According to PBEsol, SrPb2Te2Se in C2 has a formation energy from the elements of -0.87 eV per atom.

At the r2SCAN level, the (110) surface of Y-Sc-Ir compound YSc2Ir3 in P4/mmm, #123 (9.2 Å film) shows an E_surf of 1.80 J m⁻².

According to r2SCAN, Sb substituting for S (site 1 of 2) in CsCoS2 in Immm (1 in 16) has an average DOS within approximately ±0.4 eV of the Fermi level of 0.366 states/eV per atom, a spin polarization near the Fermi level of 17.40 %, a total magnetic moment per cell of 27.97 Bohr magnetons and a maximum local spin moment of 2.537 Bohr magnetons.

At the MVS level, a sheet of germanium monoxide in Imm2, #44 (4 layers) shows a calculated smallest valence-to-conduction band gap at the same k-point of 2.869 eV.

At the HSE06 level, the V-Pd compound V13Pd3 in Amm2, #38 shows an average DOS within approximately ±0.4 eV of the Fermi level of 0.728 states/eV per atom.

At the r2SCAN level, a Pd_{Ir} center (site 2 of 2) in V-Cr-Ir compound VCrIr6 in P-6m2, #187 (1 in 18) shows a unit-cell edge length a of 5.407 Å, a cell length c of 4.306 Å, a mean distance between the dopant and its 12 nearest neighbours of 2.702 Å and a ΔV_atom/V_atom of 0.170 %.

According to TASK, the Ca-Mg-Ga compound CaMgGa2 in P4/mmm, #123 has an average DOS within approximately ±0.4 eV of the Fermi level of 0.261 states/eV per atom.

At the r2SCAN level, the (001) surface of ruthenium indium oxide RuInO4 in P2/c, #13 (5.2 Å film) (remark: not the ground state) shows an EA of 5.47 eV.

According to PBEsol, the zinc molybdenum fluoride ZnMoF6 in R-3, #148 has a maximum local spin moment of 1.234 Bohr magnetons.

At the PBEsol level, a Mg_{Sn} center in δ-AuSn in P63/mmc, #194 (1 in 16) shows an average DOS within approximately ±0.4 eV of the Fermi level of 0.323 states/eV per atom.

At the r2SCAN level, a Ga_{Si} center (site 5 of 5) in tin silicide SnSi4 in I-4m2, #119 (1 in 40) shows a unit-cell edge length a of 4.001 Å, a cell length c of 28.53 Å, a mean distance between the dopant and its 4 nearest neighbours of 2.422 Å and a ΔV_atom/V_atom of 0.248 %.

According to PBEsol, the Mn-Fe-Ga compound MnFeGa in I4mm, #107 has an incompressibility of 201 GPa.

At the HSE06 level, a W_{Mo} center (14-fold site) in Mo-Cr compound Mo5Cr4 in I4/mmm, #139 (20% W) shows an average DOS within approximately ±0.4 eV of the Fermi level of 0.462 states/eV per atom.

At the AM05 level, Ir substituting for Co in ZrTaCo4 in F-43m (1 in 16) shows an average DOS within approximately ±0.4 eV of the Fermi level of 1.425 states/eV per atom, a spin polarization near the Fermi level of -18.34 %, a total magnetic moment per cell of 6.782 Bohr magnetons and a maximum local spin moment of 0.537 Bohr magnetons.

At the r2SCAN+rVV10 level, a neutral V_{In} center (site 1 of 3) in scandium indium aluminum nitride ScIn6AlN8 in C2/m, #12 (32-atom cell) shows a calculated largest gap near E_F of 0.674 eV and a calculated energy gap between occupied and unoccupied states of 0.000 eV.

At the HSE06 level, the (001) surface of Ca2BiF in P4/nmm (8.8 Å film) shows an E_surf of 0.45 J m⁻².

According to r2SCAN+D3(BJ)-ATM, Bi substituting for Te (site 2 of 2) in Ga8Te2Se5S in P1 (1 in 4) (remark: doubtful: the moment doesn't fit the electron count, so bands are partly filled on this k-mesh) has a total magnetic moment per cell of 0.556 Bohr magnetons and a maximum local spin moment of 0.142 Bohr magnetons.

At the PBEsol level, americium(III) chloride in P63/m, #176 shows a magnetic moment per atom of 1.50 μB per atom.

According to N12, La3Y2GaSe4 in Cm has an average DOS within approximately ±0.4 eV of the Fermi level of 0.543 states/eV per atom.

According to PBEsol, the lutetium vanadium bismuth oxide Lu2VBiO8 in I-4, #82 (remark: doubtful) has a CBM effective mass of 4.25 m_0.

At the GAM level, the barium strontium aluminum oxide BaSrAl4O8 in P1, #1 (remark: doubtful: the cell and its end members may not have kept one structure) shows a ΔH_mix relative to SrAl2O4 (C2) and BaAl2O4 (C2) of 4.113 meV/atom.

At the vdW-DF2 level, Cu3As2O8 in P-1, #2 (remark: not the ground state; doubtful: the moment doesn't fit the electron count, so bands are partly filled on this k-mesh) shows a maximum local spin moment of 0.545 Bohr magnetons.

At the r2SCAN level, a Ge_{Sn} center in strontium magnesium tin silicide SrMg2SnSi in I4mm, #107 (1 in 5) shows a substitutional energy of -0.08 eV.

According to HSE06, the (110) surface of Mn-Ni-Sn compound MnNiSn in F-43m, #216 (10.2 Å film) (remark: doubtful) has a spin polarization near the Fermi level of -2.13 %.